Calculated properties

Task: estimate the optB88-vdW//rev-vdW-DF2 result for the reaction TiI4* → TiI3* + I* on Si-terminated TiSi(210) (axes b < c < a) (remark: this method puts whole depositions too far uphill).
Answer: reaction energy relative to isolated adsorbed species, without coadsorbate interactions -0.19 eV

Task: estimate the r²SCAN+rVV10 result for the reaction N-H* + SiMe2(NMe2)2 → N-SiMe2(NMe2)* + HNMe2 (SiMe2(NMe2)2 = bis(dimethylamino)dimethylsilane) on amorphous Si3N4 film surface with NH2 and NH site densities of 4.3 and 4.3 nm⁻², respectively (simulation cell cross-section 1.16 nm²) (remark: not checked against measurements; its edge-sharing tetrahedra may be unusually reactive; one patch of a glass that a learned potential made; the slab has a lower form).
Answer: reaction energy to the adsorbed products, relative to the separated reactants -0.90 eV, reaction energy from the separated reactants to the separated products -0.47 eV and gaseous product desorption energy 0.43 eV

Task: estimate the r²SCAN+rVV10//rev-vdW-DF2 result for the dissociation of adsorbed Co(C2H5)Cl into adsorbed Co(C2H4)Cl and H on the Al/Co-terminated CoAl(110) surface (remark: this method puts whole depositions too far uphill; the energy of spin polarization is rev-vdW-DF2's; the program warned about an electronic state; the slab's lower magnetic state isn't used).
Answer: reaction energy relative to isolated adsorbed species, without coadsorbate interactions -1.06 eV

Task: estimate the rev-vdW-DF2 result for BH2OC(CH3)(CHC(CH3)(O))(ads) → BHOC(CH3)(CHC(CH3)(O))(ads) + H(ads) on Ru(10-15) (remark: not checked against measurements).
Answer: reaction energy relative to isolated adsorbed species, without coadsorbate interactions -0.31 eV

Q: What does RPBE//rev-vdW-DF2 give for the CHCC* fragmentation step giving CH* + C2* on an W(110) slab (remark: not checked against measurements)?
A: The reaction energy relative to isolated adsorbed species, without coadsorbate interactions is -1.31 eV.

Q: What does r²SCAN+rVV10//rev-vdW-DF2 give for the reaction CH3CC* + O* → CH2CC* + OH* on Mo(110) (remark: not checked against measurements)?
A: The reaction energy relative to isolated adsorbed species, without coadsorbate interactions is 1.30 eV.

Q: What does ωB97M-V//r²SCAN+rVV10 give for the reaction O-H* + O-AlEt2* → (O)2AlEt* + C2H6 (later ligand exchange; following O-H* + AlEt3 → O-AlEt2* + C2H6; the grafted Al is bonded to one O and one OH of the surface) on amorphous SiO2 with 4.1 OH per nm² (1.45 nm² cell) (remark: not checked against measurements; one patch of a glass that a learned potential made)?
A: The overall reaction energy, products separated is -0.66 eV, the ΔE(ads. products), pre-desorption reaction energy is -1.18 eV and the ΔE_des of the gaseous product is 0.52 eV.

Q: What does optB88-vdW//rev-vdW-DF2 give for the reaction CH3CH2CH3* → CH3CH2CH2* + H* on Al/Rh-terminated RhAl(110) (remark: not checked against measurements)?
A: The reaction energy relative to isolated adsorbed species, without coadsorbate interactions is 0.39 eV.

Q: What does optB88-vdW//rev-vdW-DF2 give for the CH3C(O)NC* fragmentation step giving CH3CO* + CN* on an Cu(111) slab (remark: not checked against measurements)?
A: The reaction energy relative to isolated adsorbed species, without coadsorbate interactions is 0.41 eV.

Q: What does r²SCAN+rVV10//rev-vdW-DF2 give for the fragmentation of adsorbed SiI2CH3 into CH3 and SiI2 adspecies on Si-terminated Mo3Si(110) (remark: not checked against measurements)?
A: The reaction energy relative to isolated adsorbed species, without coadsorbate interactions is 0.50 eV.

Task: estimate the optB88-vdW//rev-vdW-DF2 result for breakdown of CH3CCCCH3 already adsorbed on Al/Ni-terminated NiAl(110) into CH3CC* and CH3C* (remark: not checked against measurements).
Answer: reaction energy relative to isolated adsorbed species, without coadsorbate interactions 0.28 eV

Q: What does r²SCAN+rVV10//rev-vdW-DF2 give for the reaction CH2CO* → CH2* + CO* on Rh(111) (remark: not checked against measurements; the slab's lower magnetic state isn't used)?
A: The reaction energy relative to isolated adsorbed species, without coadsorbate interactions is -0.82 eV.

Task: estimate the r²SCAN+rVV10//rev-vdW-DF2 result for PH* + * → H* + P* on Si-terminated CoSi2(111), with * a surface site (remark: not checked against measurements).
Answer: reaction energy relative to isolated adsorbed species, without coadsorbate interactions -0.09 eV

Task: estimate the r²SCAN+rVV10 result for the reaction [C2H3O2]* + Ru(tmm)(CO)3 → [C2H3O2]Ru(tmm)(CO)2* + CO (Ru(tmm)(CO)3 = tricarbonyl(trimethylenemethane)ruthenium) at a full inhibitor layer of acetic acid (bound by AcOH + OH* → C2H3O2* + H2O; 4.1 per nm²), less one molecule per cell, on amorphous MoO3 with 4.1 OH per nm² (a model of molybdenum's native oxide) (1.46 nm² cell) (remark: not checked against measurements; a structure isn't fully relaxed; one patch of a glass that a learned potential made; the reference layer relaxed to a lower form).
Answer: reaction energy to the adsorbed products, relative to the separated reactants 0.74 eV and reaction energy from the separated reactants to the separated products 0.94 eV

Q: What does rev-vdW-DF2 give for the reaction Ir(MeCp)(cod)* + O* → Ir(cod)* + cyclo[C(CH3)(O)CHCHCHCH]* on Ir(111) (cod: 1,5-cyclooctadiene) (remark: this method puts whole depositions too far uphill)?
A: The reaction energy relative to isolated adsorbed species, without coadsorbate interactions is -2.44 eV.

Q: What does PBE0-D3(BJ) on r²SCAN+rVV10 geometries give for the reaction Si-C + H2O → Si-OH + H-C of one molecule with one Si-C bond in hydrogenated amorphous silicon carbonitride (SiCN:H) with 39% H (modelled as Si36N22C28H54) (lowest found in a search over such bonds) (remark: the same calculation in r2SCAN+rVV10 missed its lab check on reaction energies; the glass is a bond-switching model)?
A: The ΔrE relative to the infinitely separated molecule and glass, negative if exoergic is -2.03 eV.

Task: estimate the rev-vdW-DF2//r²SCAN+rVV10 result for the reaction Ru(tmm)(CO)3 → Ru(tmm)(CO)2* + CO (Ru(tmm)(CO)3 = tricarbonyl(trimethylenemethane)ruthenium) at a full inhibitor layer of bis(dimethylamino)dimethylsilane (bound by SiMe2(NMe2)2 + H* → SiC4H12N* + C2H7N; 1.8 per nm²), less one molecule per cell, on a-Al2O3 with a surface OH coverage of 7.2 per nm² (simulation cell cross-section 1.11 nm²) (remark: not checked against measurements; one patch of a glass that a learned potential made; the slab has a lower form).
Answer: reaction energy to the adsorbed products, relative to the separated reactants 0.21 eV and reaction energy from the separated reactants to the separated products 0.55 eV

Q: What does optB88-vdW//rev-vdW-DF2 give for the fragmentation of adsorbed CHOH into CH and OH adspecies on Si-terminated NbSi2(10-12) (remark: not checked against measurements; the surface itself rearranges)?
A: The reaction energy relative to isolated adsorbed species, without coadsorbate interactions is -1.91 eV.

Q: What does RPBE//rev-vdW-DF2 give for the reaction AlHCl* → AlH* + Cl* on Al-terminated Al3Ti(110) (remark: this method puts whole depositions too far uphill)?
A: The reaction energy relative to isolated adsorbed species, without coadsorbate interactions is 0.36 eV.

Task: estimate the r²SCAN+rVV10//rev-vdW-DF2 result for the reaction Al(CH3CH(CH2)CH3)2(Cp)* → Al(CH3CH(CH2)CH3)(Cp)* + CH3CH(CH2)CH3* on Al-terminated γ-TiAl(110) (remark: this method puts whole depositions too far uphill; the slab's lower magnetic state isn't used).
Answer: reaction energy relative to isolated adsorbed species, without coadsorbate interactions -0.52 eV

Q: What does rev-vdW-DF2 give for MoO2NCl* + H* → MoO2N* + HCl* on the Mo/N-terminated β-Mo2N(001) surface (remark: this method puts whole depositions too far uphill)?
A: The reaction energy relative to isolated adsorbed species, without coadsorbate interactions is 1.79 eV.

Q: What does rev-vdW-DF2 give for CH(ads) → C(ads) + H(ads) over Si-terminated TaSi2 (10-12) (remark: not checked against measurements; the surface itself rearranges)?
A: The reaction energy relative to isolated adsorbed species, without coadsorbate interactions is 0.79 eV.

Task: estimate the optB88-vdW//rev-vdW-DF2 result for the reaction Rh(Me-amd)(CO)2* → Rh(CO)2* + Me-amd* on Si-terminated MnP-type RhSi(011) (axes b < a < c) (Me-amd: N,N'-dimethylacetamidinate) (remark: this method puts whole depositions too far uphill).
Answer: reaction energy relative to isolated adsorbed species, without coadsorbate interactions -0.73 eV

Task: estimate the optB88-vdW//rev-vdW-DF2 result for the reaction NiI* → Ni* + I* on Ni-terminated δ-Ni2Si(100) (axes b < a < c) (remark: this method puts whole depositions too far uphill).
Answer: reaction energy relative to isolated adsorbed species, without coadsorbate interactions 0.15 eV

Task: estimate the rev-vdW-DF2 result for the reaction Si3H8* + Cl* → SiH3SiH2SiH2* + HCl* on Ni/Si-terminated NiSi(010) (axes b < a < c) (remark: not checked against measurements; an adsorbate has partly split).
Answer: reaction energy relative to isolated adsorbed species, without coadsorbate interactions 1.01 eV

Task: estimate the rev-vdW-DF2//r²SCAN+rVV10 result for the reaction BH3(g) → BH2* + H* (dissociative adsorption; BH2 goes to the C atom and H to the Si atom) at two bonded surface atoms (bare Si and bare C) on otherwise H-covered 4H-SiC(11-20) (periodic surface cell, 1.07 nm²) (remark: not checked against measurements).
Answer: reaction energy ΔE, separated reactants → product -3.03 eV

Q: What does HSE06-D3(BJ)//r²SCAN+rVV10 give for the etch step (*Si)2Si(OH)2 + H2O2(g) → (*Si)Si(OH)3 + *Si(OH) (H2O2 breaking the Si-Si back bond; once the site has reacted with 1 H2O) on dimer-reconstructed Si(100)-(2×1) surface with each dimer atom capped by one H (1.18 nm^2 surface supercell) (remark: not checked against measurements)?
A: The ΔE_rxn (separated reactants → product) is -4.73 eV.

Q: What does optB88-vdW//rev-vdW-DF2 give for the reaction cyclo[CH(SiI3)CHCHCHCH]* → cyclo[CH(SiI2)CHCHCHCH]* + I* on Si-terminated C49-TiSi2(021) (axes a < c < b) (remark: not checked against measurements)?
A: The reaction energy relative to isolated adsorbed species, without coadsorbate interactions is -0.89 eV.

Q: What does optB88-vdW//r²SCAN+rVV10 give for the reaction BuSH → SBu* + H* (by S-H scission; BuSH = butanethiol) on amorphous WO3 with 4.1 × 10¹⁴ OH/cm² (model of W native oxide) (simulation cell cross-section 1.46 nm²) (remark: not checked against measurements; one patch of a glass that a learned potential made)?
A: The reaction energy to the adsorbed products, relative to the separated reactants is -0.49 eV.

Q: What does r²SCAN+rVV10//rev-vdW-DF2 give for the reaction CH3C(O)2CHC(CH3)O* → CH3C(CH)O* + CH3C(O)O* on Ni(111) (remark: not checked against measurements)?
A: The reaction energy relative to isolated adsorbed species, without coadsorbate interactions is -0.80 eV.

Q: What does HSE06-D3(BJ)//r²SCAN+rVV10 give for the reaction O-H* + HfCp2Cl2 → O-Hf(C5H5)Cl2* + CpH (HfCp2Cl2 = dichlorobis(cyclopentadienyl)hafnium) at a full inhibitor layer of butanethiol (bound by BuSH + OH* → C4H9S* + H2O; 3.3 per nm²), less one molecule per cell, on a-HfO2 with a surface OH coverage of 6.7 per nm² (simulation cell cross-section 1.19 nm²) (remark: not checked against measurements; one patch of a glass that a learned potential made)?
A: The reaction energy to the adsorbed products, relative to the separated reactants is -1.23 eV and the reaction energy from the separated reactants to the separated products is -0.87 eV.

Q: What does RPBE//rev-vdW-DF2 give for the reaction CCCHCCF2* → CCCHCCF* + F* on Al-terminated θ-CuAl2(001) (remark: not checked against measurements)?
A: The reaction energy relative to isolated adsorbed species, without coadsorbate interactions is -2.20 eV.